r2SCAN with HSE06's shift run on non-crystalline Si₂₂.₇Y₁₄.₅O₅₄N₈.₈ (remark: a learned potential made the glass) finished: computed optical band gap E_g from the Tauc plot = 5.50 eV, n (λ = 633 nm) = 1.794
r2SCAN+rVV10 run on amorphous C37H34Si29 at 2.039 g/cm³ (remark: a learned potential made the glass) finished: modulus of elasticity in tension = 130 GPa, mean bond length = 1.890 angstrom, ΔE_form = 0.00129 eV/atom, pressure = -2.4 GPa
r2SCAN with HSE06's shift run on non-crystalline germanium-arsenic-tellurium-selenium (10 at.% Ge, 10 at.% As, 58 at.% Te and 22 at.% Se) (remark: a learned potential made the glass) finished: n (λ = 1550 nm) = 3.848
r2SCAN with HSE06's shift run on non-crystalline Al₂₇.₆Ge₅.₆Nb₄.₁O₆₂.₈ (remark: a learned potential made the glass) finished: computed optical band gap E_g from the Tauc plot = 4.71 eV, n (λ = 633 nm) = 1.771
r2SCAN with HSE06's shift run on amorphous Si62C38 at 2.505 g/cm³ (remark: a learned potential made the glass; this method failed a lab check: refractive index) finished: n (λ = 633 nm) = 3.390
r2SCAN with HSE06's shift run on non-crystalline Hf₂₀.₂Al₁₇.₂O₅₅.₈N₆.₉ (remark: a learned potential made the glass) finished: computed optical band gap E_g from the Tauc plot = 4.53 eV, n (λ = 633 nm) = 1.996
r2SCAN run on non-crystalline germanium-arsenic-selenium (22 at.% Ge, 29 at.% As and 49 at.% Se) (remark: a learned potential made the glass) finished: static dielectric constant = 11.2
r2SCAN+rVV10 run on non-crystalline germanium-silicon-selenium (22 at.% Ge, 28 at.% Si and 50 at.% Se) (remark: a learned potential made the glass) finished: density ρ = 3.806 g/cc, modulus of elasticity in tension = 28.6 GPa, average coordination number = 2.99, mean bond length = 2.372 angstrom, ΔE_form = -0.211 eV/atom
r2SCAN+rVV10 run on non-crystalline Si₀.₄₂₅N₀.₅₇₅:H (27 at.% H, 2.203 g/cm3) (remark: a learned potential made the glass) finished: modulus of elasticity in tension = 105 GPa, mean bond length = 1.751 angstrom, ΔE_form = -0.775 eV/atom, pressure = -1.3 GPa
r2SCAN run on non-crystalline Ta₁₇.₆Si₇.₆Hf₅.₂O₆₉.₆ (remark: a learned potential made the glass) finished: static dielectric constant = 12.5
r2SCAN with HSE06's shift run on non-crystalline indium-selenium-sulfur (8 at.% In, 61 at.% Se and 31 at.% S) (remark: a learned potential made the glass; this method failed a lab check: Tauc gap, between like materials) finished: computed optical band gap E_g from the Tauc plot = 1.52 eV
r2SCAN run on non-crystalline Si₃₄.₄Ca₆.₁O₂₈.₆N₃₀.₉ (remark: a learned potential made the glass) finished: static dielectric constant = 8.51
r2SCAN+rVV10 run on non-crystalline As₃S₇ (remark: a learned potential made the glass) finished: density ρ = 2.779 g/cc, modulus of elasticity in tension = 12.1 GPa, average coordination number = 2.29, mean bond length = 2.232 angstrom, ΔE_form = -0.0236 eV/atom
r2SCAN run on non-crystalline Ta₂₁.₂Ti₅.₁Ge₃.₆O₇₀.₂ (remark: a learned potential made the glass) finished: static dielectric constant = 16.5
r2SCAN with HSE06's shift run on non-crystalline Si₁₉.₇La₉.₅Mg₈.₇O₆₂.₂ (remark: a learned potential made the glass) finished: n (λ = 633 nm) = 1.700
r2SCAN run on non-crystalline Ge₁₇.₃Si₉.₄La₈O₆₅.₃ (remark: a learned potential made the glass) finished: static dielectric constant = 9.75
r2SCAN run on non-crystalline Hf₂₅.₁Sr₁₅.₄O₄₇.₆N₁₁.₉ (remark: a learned potential made the glass) finished: static dielectric constant = 16.3
r2SCAN+rVV10 run on non-crystalline Al₃₀.₈Hf₆.₈Sr₂.₄O₅₅.₈N₄.₂ (remark: a learned potential made the glass) finished: density ρ = 4.578 g/cc, modulus of elasticity in tension = 146 GPa, average cation coordination = 4.87, mean bond length = 1.944 angstrom, ΔE_form = -3.18 eV/atom
r2SCAN run on non-crystalline tin-germanium-selenium (12 at.% Sn, 16 at.% Ge and 72 at.% Se) (remark: a learned potential made the glass) finished: static dielectric constant = 9.38
r2SCAN with HSE06's shift run on non-crystalline Si₂₄.₁Mg₆.₆Y₄.₃Al₃.₉O₄₈.₈N₁₂.₂ (remark: a learned potential made the glass) finished: computed optical band gap E_g from the Tauc plot = 5.45 eV, n (λ = 633 nm) = 1.697
r2SCAN with HSE06's shift run on non-crystalline germanium-arsenic-antimony-sulfur (14 at.% Ge, 5 at.% As, 23 at.% Sb and 58 at.% S) (remark: a learned potential made the glass; this method failed a lab check: Tauc gap, between like materials) finished: computed optical band gap E_g from the Tauc plot = 1.92 eV
r2SCAN run on non-crystalline Hf₂₇Sc₇.₆O₆₅.₄ (remark: a learned potential made the glass) finished: static dielectric constant = 19.6
r2SCAN run on non-crystalline In₁₄.₅Sn₉.₂Al₈Ga₆.₅O₆₁.₈ (remark: a learned potential made the glass) finished: static dielectric constant = 13.8
r2SCAN run on non-crystalline Hf₁₇.₅Ti₁₁Al₅.₈O₆₅.₇ (remark: a learned potential made the glass) finished: static dielectric constant = 19.8